{"formula": "cubic tungsten", "sg": "Im-3m", "case": "off-center F on the W site", "xc": "r2SCAN", "remark": "not checked against measurements", "formation energy relative to that of F's most stable site [eV]": 0.00}
{"formula": "CoSi2", "sg": "Fm-3m", "case": "off-center F on Co's site", "xc": "r2SCAN", "remark": "not checked against measurements", "formation energy relative to that of F's most stable site (extreme Co-rich limit, where a native defect costs no energy) [eV]": 0.00, "formation energy relative to that of F's most stable site (extreme Si-rich limit, where a native defect costs no energy) [eV]": 0.00, "formation energy relative to that of F's most stable site (chemical potentials midway between their two extremes) [eV]": 0.00}
{"formula": "cubic molybdenum", "sg": "Im-3m", "case": "fluorine interstitial (F_i)", "xc": "PBEsol", "remark": "not checked against measurements", "formation energy relative to that of F's most stable site [eV]": 0.42}
{"formula": "trigonal Ni2Al3", "sg": "P-3m1", "case": "off-center F on the Al site, Al site, Wyckoff position 2d", "xc": "PBEsol", "remark": "not checked against measurements", "formation energy relative to that of F's most stable site (extreme Ni-rich limit, where a native defect costs no energy) [eV]": 1.92, "formation energy relative to that of F's most stable site (extreme Al-rich limit, where a native defect costs no energy) [eV]": 3.45, "formation energy relative to that of F's most stable site (chemical potentials midway between their two extremes) [eV]": 2.69}
{"formula": "tetragonal Ru2Al3", "sg": "I4/mmm", "case": "off-center F on the Al site, aluminum site at Wyckoff position 4e", "xc": "RPBE", "remark": "not checked against measurements", "formation energy relative to that of F's most stable site (extreme Ru-rich limit, where a native defect costs no energy) [eV]": 0.00, "formation energy relative to that of F's most stable site (extreme Al-rich limit, where a native defect costs no energy) [eV]": 3.23, "formation energy relative to that of F's most stable site (chemical potentials midway between their two extremes) [eV]": 1.50}
{"formula": "monoclinic CuAl", "sg": "C2/m", "case": "off-center F on the Al site, Al sublattice 4i, first neighbor Cu, first-neighbor distance 2.50 Å, cell choice β = 125°", "xc": "r2SCAN", "remark": "not checked against measurements", "formation energy relative to that of F's most stable site (extreme Cu-rich limit, where a native defect costs no energy) [eV]": 0.58, "formation energy relative to that of F's most stable site (extreme Al-rich limit, where a native defect costs no energy) [eV]": 1.49, "formation energy relative to that of F's most stable site (chemical potentials midway between their two extremes) [eV]": 1.04}
{"formula": "cubic rhodium aluminide", "sg": "Pm-3m", "case": "substitutional fluorine impurity at the aluminum site (F_Al)", "xc": "r2SCAN", "remark": "not checked against measurements", "formation energy relative to that of F's most stable site (extreme Rh-rich limit, where a native defect costs no energy) [eV]": 0.00, "formation energy relative to that of F's most stable site (extreme Al-rich limit, where a native defect costs no energy) [eV]": 2.92, "formation energy relative to that of F's most stable site (chemical potentials midway between their two extremes) [eV]": 1.28}
{"formula": "cubic nickel monoaluminide", "sg": "Pm-3m", "case": "off-center F on the Ni site", "xc": "PBEsol", "remark": "not checked against measurements", "formation energy relative to that of F's most stable site (extreme Ni-rich limit, where a native defect costs no energy) [eV]": 0.00, "formation energy relative to that of F's most stable site (extreme Al-rich limit, where a native defect costs no energy) [eV]": 0.00, "formation energy relative to that of F's most stable site (chemical potentials midway between their two extremes) [eV]": 0.00}